Relaxed structures from a DFT study of Ru(CO)4 adsorbed on Al-terminated RuAl(100) precovered with 13.0 H per nm²

They can include metastable forms and reference structures, such as a clean host or a free molecule. Learned potentials proposed many of the starting structures, and made any amorphous part.

A slab (Al48C4H14O4Ru37), relaxed in rev-vdW-DF2 with the first 48 atoms held:
107
Lattice="10.7907 0 0 -4.1503 9.9606 0 0 0 25" pbc="T T F"
Al 0 0 6
Al 4.15 0.83 6
Al 8.3 1.66 6
Al 1.66 2.49 6
Al 5.81 3.32 6
Al -0.83 4.15 6
Al 3.32 4.98 6
Al 7.471 5.81 6
Al 0.83 6.64 6
Al 4.98 7.471 6
Al -1.66 8.3 6
Al 2.49 9.131 6
Ru 2.075 0.415 7.496
Ru 6.225 1.245 7.496
Ru -0.415 2.075 7.496
Ru 3.735 2.905 7.496
Ru 7.886 3.735 7.496
Ru 1.245 4.565 7.496
Ru 5.395 5.395 7.496
Ru -1.245 6.225 7.496
Ru 2.905 7.056 7.496
Ru 7.055 7.886 7.496
Ru 0.415 8.716 7.496
Ru 4.565 9.546 7.496
Al 0 0 8.993
Al 4.15 0.83 8.993
Al 8.3 1.66 8.993
Al 1.66 2.49 8.993
Al 5.81 3.32 8.993
Al -0.83 4.15 8.993
Al 3.32 4.98 8.993
Al 7.471 5.81 8.993
Al 0.83 6.64 8.993
Al 4.98 7.471 8.993
Al -1.66 8.3 8.993
Al 2.49 9.131 8.993
Ru 2.075 0.415 10.489
Ru 6.225 1.245 10.489
Ru -0.415 2.075 10.489
Ru 3.735 2.905 10.489
Ru 7.886 3.735 10.489
Ru 1.245 4.565 10.489
Ru 5.395 5.395 10.489
Ru -1.245 6.225 10.489
Ru 2.905 7.056 10.489
Ru 7.055 7.886 10.489
Ru 0.415 8.716 10.489
Ru 4.565 9.546 10.489
Al 8.31 1.639 11.935
Al 1.665 2.483 11.937
Al 5.799 3.353 11.943
Al -0.807 4.142 11.944
Al 0.007 0.005 11.981
Al 4.093 0.82 11.96
Al 3.331 4.988 11.993
Al 7.441 5.83 11.955
Al 0.868 6.657 11.975
Al 4.986 7.461 12.002
Al -1.678 8.335 11.971
Al 2.494 9.079 11.974
Ru 6.163 1.209 13.362
Ru 7.912 3.723 13.436
Ru -1.229 6.27 13.393
Ru 3.766 2.917 13.547
Ru 1.245 4.564 13.549
Ru 4.575 9.541 13.529
Ru 2.079 0.4 13.587
Ru -0.488 2.105 13.61
Ru 5.414 5.39 13.593
Ru 2.902 7.049 13.573
Ru 7.054 7.895 13.604
Ru 0.395 8.724 13.552
Al 1.688 2.486 14.665
Al 8.032 1.604 14.75
Al 5.927 3.232 14.771
Al -0.865 4.332 14.794
Al 7.604 5.744 14.761
Al 0.011 0.019 14.892
Al 2.458 9.171 14.937
Al 4.241 0.845 14.988
Al 3.333 4.998 14.999
Al 0.772 6.652 14.963
Al 4.959 7.467 15.001
Al -1.633 8.201 15.008
H 3.738 2.936 15.221
H 1.241 4.498 15.235
H 2.862 7.08 15.238
H 0.395 8.73 15.219
H 4.601 9.556 15.2
H 2.12 0.366 15.26
H 5.439 5.364 15.261
H 7.009 7.954 15.277
C -0.86 2.073 15.624
O -0.306 1.137 16.388
Ru 8.315 3.424 16.549
H 2.511 9.241 16.53
H 4.199 0.945 16.586
H 3.305 4.885 16.593
H 0.743 6.579 16.558
H 5.005 7.534 16.594
H -1.713 8.227 16.608
C 7.018 4.629 17.344
C -1.022 4.047 17.648
C 7.766 1.972 17.718
O 6.308 5.274 17.985
O -0.185 4.327 18.385
O 7.526 1.17 18.5

A slab (Al48C4H14O4Ru37), relaxed in rev-vdW-DF2 with the first 48 atoms held:
107
Lattice="10.7907 0 0 -4.1503 9.9606 0 0 0 25" pbc="T T F"
Al 0 0 6
Al 4.15 0.83 6
Al 8.3 1.66 6
Al 1.66 2.49 6
Al 5.81 3.32 6
Al -0.83 4.15 6
Al 3.32 4.98 6
Al 7.471 5.81 6
Al 0.83 6.64 6
Al 4.98 7.471 6
Al -1.66 8.3 6
Al 2.49 9.131 6
Ru 2.075 0.415 7.496
Ru 6.225 1.245 7.496
Ru -0.415 2.075 7.496
Ru 3.735 2.905 7.496
Ru 7.886 3.735 7.496
Ru 1.245 4.565 7.496
Ru 5.395 5.395 7.496
Ru -1.245 6.225 7.496
Ru 2.905 7.056 7.496
Ru 7.055 7.886 7.496
Ru 0.415 8.716 7.496
Ru 4.565 9.546 7.496
Al 0 0 8.993
Al 4.15 0.83 8.993
Al 8.3 1.66 8.993
Al 1.66 2.49 8.993
Al 5.81 3.32 8.993
Al -0.83 4.15 8.993
Al 3.32 4.98 8.993
Al 7.471 5.81 8.993
Al 0.83 6.64 8.993
Al 4.98 7.471 8.993
Al -1.66 8.3 8.993
Al 2.49 9.131 8.993
Ru 2.075 0.415 10.489
Ru 6.225 1.245 10.489
Ru -0.415 2.075 10.489
Ru 3.735 2.905 10.489
Ru 7.886 3.735 10.489
Ru 1.245 4.565 10.489
Ru 5.395 5.395 10.489
Ru -1.245 6.225 10.489
Ru 2.905 7.056 10.489
Ru 7.055 7.886 10.489
Ru 0.415 8.716 10.489
Ru 4.565 9.546 10.489
Al 4.161 0.841 11.933
Al 1.64 2.495 11.895
Al 5.829 3.31 11.933
Al 3.324 4.954 11.913
Al 7.486 5.801 11.94
Al 0.826 6.646 11.91
Al 5.001 7.488 11.919
Al -1.669 8.288 11.889
Al 2.5 9.15 11.923
Al 10.773 0.007 11.953
Al 8.281 1.656 11.969
Al -0.837 4.144 11.955
Ru 2.96 7.025 13.41
Ru 2.061 0.419 13.497
Ru 3.725 2.875 13.512
Ru 1.237 4.603 13.544
Ru 5.393 5.408 13.518
Ru 7.052 7.889 13.529
Ru 0.405 8.742 13.466
Ru 6.215 1.228 13.609
Ru -0.459 2.07 13.558
Ru 7.907 3.729 13.582
Ru -1.194 6.22 13.578
Ru 4.541 9.537 13.578
Al 1.624 2.486 14.627
Al -1.661 8.321 14.623
Al 5.787 3.372 14.718
Al 3.317 4.932 14.75
Al 7.502 5.813 14.76
Al 0.928 6.743 14.787
Al 5.022 7.482 14.826
Al 2.438 9.027 14.8
Al 10.776 0.013 14.948
Al 4.136 0.825 14.946
Al 8.28 1.643 15.007
Al -0.813 4.142 14.99
H 0.24 8.762 15.143
H 2.078 0.402 15.186
H -0.443 2.069 15.237
H 3.627 2.827 15.197
H 1.301 4.719 15.243
H 7.122 7.916 15.21
H 6.214 1.189 15.289
H 7.922 3.716 15.258
H -1.091 6.3 15.269
H 4.459 9.45 15.271
C 3.14 6.878 15.516
O 2.071 7.601 16.154
H 4.082 0.762 16.552
H 8.248 1.634 16.61
H -0.715 4.162 16.59
H -4.082 9.913 16.552
Ru 4.584 5.808 16.755
O 7.61 5.857 16.778
C 6.418 5.778 16.972
C 3.742 4.23 17.515
O 3.284 3.313 18.049
C 4.122 7.025 18.175
O 3.839 7.754 19.015

A slab (Al48C4H14O4Ru37), relaxed in rev-vdW-DF2 with the first 48 atoms held:
107
Lattice="10.7907 0 0 -4.1503 9.9606 0 0 0 25" pbc="T T F"
Al 0 0 6
Al 4.15 0.83 6
Al 8.3 1.66 6
Al 1.66 2.49 6
Al 5.81 3.32 6
Al -0.83 4.15 6
Al 3.32 4.98 6
Al 7.471 5.81 6
Al 0.83 6.64 6
Al 4.98 7.471 6
Al -1.66 8.3 6
Al 2.49 9.131 6
Ru 2.075 0.415 7.496
Ru 6.225 1.245 7.496
Ru -0.415 2.075 7.496
Ru 3.735 2.905 7.496
Ru 7.886 3.735 7.496
Ru 1.245 4.565 7.496
Ru 5.395 5.395 7.496
Ru -1.245 6.225 7.496
Ru 2.905 7.056 7.496
Ru 7.055 7.886 7.496
Ru 0.415 8.716 7.496
Ru 4.565 9.546 7.496
Al 0 0 8.993
Al 4.15 0.83 8.993
Al 8.3 1.66 8.993
Al 1.66 2.49 8.993
Al 5.81 3.32 8.993
Al -0.83 4.15 8.993
Al 3.32 4.98 8.993
Al 7.471 5.81 8.993
Al 0.83 6.64 8.993
Al 4.98 7.471 8.993
Al -1.66 8.3 8.993
Al 2.49 9.131 8.993
Ru 2.075 0.415 10.489
Ru 6.225 1.245 10.489
Ru -0.415 2.075 10.489
Ru 3.735 2.905 10.489
Ru 7.886 3.735 10.489
Ru 1.245 4.565 10.489
Ru 5.395 5.395 10.489
Ru -1.245 6.225 10.489
Ru 2.905 7.056 10.489
Ru 7.055 7.886 10.489
Ru 0.415 8.716 10.489
Ru 4.565 9.546 10.489
Al 8.294 1.639 11.933
Al 1.675 2.479 11.944
Al 5.809 3.336 11.947
Al -0.818 4.138 11.936
Al 0.007 0.003 11.979
Al 4.112 0.82 11.969
Al 3.343 4.982 11.987
Al 7.442 5.832 11.957
Al 0.865 6.67 11.965
Al 4.986 7.464 11.996
Al -1.681 8.337 11.983
Al 2.486 9.096 11.977
Ru 6.163 1.203 13.45
Ru 7.923 3.729 13.442
Ru 1.24 4.578 13.448
Ru -1.222 6.253 13.395
Ru 3.794 2.913 13.549
Ru 0.393 8.707 13.55
Ru 4.569 9.539 13.528
Ru 2.064 0.428 13.595
Ru -0.478 2.102 13.579
Ru 5.406 5.404 13.576
Ru 2.904 7.037 13.563
Ru 7.053 7.899 13.607
Al 8.112 1.629 14.724
Al 1.671 2.594 14.687
Al 5.938 3.325 14.786
Al -0.776 4.311 14.819
Al 7.617 5.745 14.766
Al 0.009 0.027 14.892
Al 2.466 9.086 14.946
Al 4.128 0.811 14.989
Al 3.238 4.962 14.997
Al 0.789 6.583 14.973
Al 4.964 7.453 15.001
Al -1.626 8.192 14.996
H 6.118 1.169 15.123
H 3.945 2.925 15.222
H 5.38 5.376 15.245
H 2.891 7.052 15.229
H 0.424 8.73 15.217
H 4.574 9.583 15.203
H 2.059 0.394 15.266
H 7.01 7.965 15.279
C -0.833 2.092 15.614
O -0.289 1.16 16.385
Ru 8.283 3.442 16.529
H 2.512 9.221 16.53
H 4.188 0.914 16.583
H 3.309 4.885 16.593
H 0.782 6.62 16.571
H 4.995 7.539 16.594
H -1.708 8.219 16.596
C 6.956 4.604 17.328
C 7.799 1.961 17.681
C -1.081 4.108 17.65
O 6.227 5.224 17.974
O -0.281 4.421 18.413
O 7.591 1.142 18.455

A slab (Al48C4H14O4Ru37), relaxed in rev-vdW-DF2 with the first 48 atoms held:
107
Lattice="10.7907 0 0 -4.1503 9.9606 0 0 0 25" pbc="T T F"
Al 0 0 6
Al 4.15 0.83 6
Al 8.3 1.66 6
Al 1.66 2.49 6
Al 5.81 3.32 6
Al -0.83 4.15 6
Al 3.32 4.98 6
Al 7.471 5.81 6
Al 0.83 6.64 6
Al 4.98 7.471 6
Al -1.66 8.3 6
Al 2.49 9.131 6
Ru 2.075 0.415 7.496
Ru 6.225 1.245 7.496
Ru -0.415 2.075 7.496
Ru 3.735 2.905 7.496
Ru 7.886 3.735 7.496
Ru 1.245 4.565 7.496
Ru 5.395 5.395 7.496
Ru -1.245 6.225 7.496
Ru 2.905 7.056 7.496
Ru 7.055 7.886 7.496
Ru 0.415 8.716 7.496
Ru 4.565 9.546 7.496
Al 0 0 8.993
Al 4.15 0.83 8.993
Al 8.3 1.66 8.993
Al 1.66 2.49 8.993
Al 5.81 3.32 8.993
Al -0.83 4.15 8.993
Al 3.32 4.98 8.993
Al 7.471 5.81 8.993
Al 0.83 6.64 8.993
Al 4.98 7.471 8.993
Al -1.66 8.3 8.993
Al 2.49 9.131 8.993
Ru 2.075 0.415 10.489
Ru 6.225 1.245 10.489
Ru -0.415 2.075 10.489
Ru 3.735 2.905 10.489
Ru 7.886 3.735 10.489
Ru 1.245 4.565 10.489
Ru 5.395 5.395 10.489
Ru -1.245 6.225 10.489
Ru 2.905 7.056 10.489
Ru 7.055 7.886 10.489
Ru 0.415 8.716 10.489
Ru 4.565 9.546 10.489
Al 8.297 1.643 11.936
Al 1.66 2.476 11.941
Al 5.821 3.335 11.943
Al -0.824 4.158 11.949
Al 4.117 0.811 11.966
Al 3.338 5 11.975
Al 7.459 5.828 11.959
Al 0.84 6.668 11.978
Al 4.988 7.465 11.995
Al -1.673 8.318 11.985
Al 2.488 9.092 11.979
Al -4.144 9.958 11.976
Ru 6.172 1.198 13.447
Ru 1.251 4.574 13.448
Ru 3.774 2.923 13.456
Ru 7.912 3.725 13.46
Ru -1.238 6.265 13.489
Ru 0.397 8.722 13.55
Ru 4.568 9.539 13.53
Ru 2.062 0.429 13.579
Ru -0.462 2.089 13.573
Ru 5.394 5.406 13.564
Ru 2.913 7.029 13.566
Ru 7.06 7.883 13.607
Al 8.116 1.636 14.732
Al 1.736 2.596 14.701
Al 5.848 3.297 14.771
Al -0.746 4.239 14.815
Al 7.534 5.706 14.787
Al 0.006 0.013 14.883
Al 4.126 0.925 14.98
Al 3.285 4.883 15.017
Al 0.862 6.58 14.966
Al 4.961 7.466 15.004
Al -1.625 8.312 15.002
Al 2.454 9.085 14.952
H 6.16 1.131 15.121
H 5.395 5.434 15.234
H -1.24 6.319 15.158
H 2.93 7.029 15.231
H 0.402 8.733 15.217
H 4.555 9.599 15.203
H 2.051 0.427 15.251
H 7.069 7.848 15.281
C -0.807 2.078 15.612
O -0.278 1.14 16.382
Ru 8.308 3.455 16.53
H 2.518 9.201 16.538
H 4.186 0.927 16.579
H 3.352 4.941 16.613
H 0.763 6.591 16.559
H 5.019 7.551 16.595
H -1.716 8.271 16.599
C 6.972 4.61 17.316
C -1.062 4.131 17.645
C 7.822 1.973 17.685
O 6.235 5.224 17.96
O -0.262 4.446 18.407
O 7.616 1.155 18.461

A slab (Al48H14Ru36), relaxed in rev-vdW-DF2 with the first 48 atoms held:
98
Lattice="10.7907 0 0 -4.1503 9.9606 0 0 0 25" pbc="T T F"
Al 0 0 6
Al 4.15 0.83 6
Al 8.3 1.66 6
Al 1.66 2.49 6
Al 5.81 3.32 6
Al -0.83 4.15 6
Al 3.32 4.98 6
Al 7.471 5.81 6
Al 0.83 6.64 6
Al 4.98 7.471 6
Al -1.66 8.3 6
Al 2.49 9.131 6
Ru 2.075 0.415 7.496
Ru 6.225 1.245 7.496
Ru -0.415 2.075 7.496
Ru 3.735 2.905 7.496
Ru 7.886 3.735 7.496
Ru 1.245 4.565 7.496
Ru 5.395 5.395 7.496
Ru -1.245 6.225 7.496
Ru 2.905 7.056 7.496
Ru 7.055 7.886 7.496
Ru 0.415 8.716 7.496
Ru 4.565 9.546 7.496
Al 0 0 8.993
Al 4.15 0.83 8.993
Al 8.3 1.66 8.993
Al 1.66 2.49 8.993
Al 5.81 3.32 8.993
Al -0.83 4.15 8.993
Al 3.32 4.98 8.993
Al 7.471 5.81 8.993
Al 0.83 6.64 8.993
Al 4.98 7.471 8.993
Al -1.66 8.3 8.993
Al 2.49 9.131 8.993
Ru 2.075 0.415 10.489
Ru 6.225 1.245 10.489
Ru -0.415 2.075 10.489
Ru 3.735 2.905 10.489
Ru 7.886 3.735 10.489
Ru 1.245 4.565 10.489
Ru 5.395 5.395 10.489
Ru -1.245 6.225 10.489
Ru 2.905 7.056 10.489
Ru 7.055 7.886 10.489
Ru 0.415 8.716 10.489
Ru 4.565 9.546 10.489
Al 8.285 1.636 11.935
Al 1.68 2.481 11.939
Al 5.803 3.32 11.938
Al -0.824 4.159 11.924
Al 7.455 5.824 11.94
Al -4.147 9.952 11.937
Al 4.153 0.817 11.989
Al 3.336 4.991 11.988
Al 0.854 6.676 11.984
Al 4.967 7.469 11.989
Al -1.656 8.319 11.987
Al 2.475 9.109 11.996
Ru -0.42 2.089 13.463
Ru 3.751 2.904 13.541
Ru 7.902 3.734 13.467
Ru 1.244 4.587 13.455
Ru -1.223 6.231 13.455
Ru 7.049 7.899 13.54
Ru 2.099 0.412 13.572
Ru 6.219 1.218 13.551
Ru 5.386 5.416 13.57
Ru 2.9 7.046 13.594
Ru 0.408 8.707 13.592
Ru 4.542 9.53 13.551
Al -0.008 0.056 14.69
Al 8.341 1.717 14.719
Al 1.602 2.57 14.706
Al 5.865 3.333 14.691
Al -0.804 4.186 14.743
Al 7.568 5.788 14.705
Al 4.141 0.822 15.007
Al 3.23 4.958 14.998
Al 0.781 6.564 15.009
Al 4.977 7.458 15.006
Al -1.644 8.208 14.998
Al 2.472 9.102 15.015
H 2.083 0.37 15.249
H 6.213 1.228 15.228
H 3.842 2.912 15.213
H 5.36 5.384 15.246
H 7.02 7.986 15.212
H 4.55 9.529 15.229
H 2.901 7.061 15.259
H 0.422 8.713 15.258
H 4.143 0.935 16.603
H 3.317 4.864 16.595
H 0.794 6.588 16.608
H 5.081 7.503 16.602
H -1.763 8.249 16.595
H 2.54 9.212 16.606
